Computed values

a-InGaZnO4 at a low density of 5.53 g/cm³, Zn atom (bonded to 4 O; 2.43 Å from the defect) at interstitial H (charge -1; as a hydroxyl; nearest metals Ga at 2.2 Å, Zn at 2.4 Å, In at 2.7 Å, Ga at 2.8 Å and Zn at 2.9 Å) | HSE06 on r2SCAN geometries (remark: such values missed their lab check; a learned potential made the glass; metals trap two of the electrons, and in HSE06 such forms are almost never as stable as charge +1; includes a lasting rearrangement of the glass) | quadrupole coupling C_Q of ⁶⁷Zn: 36.2 MHz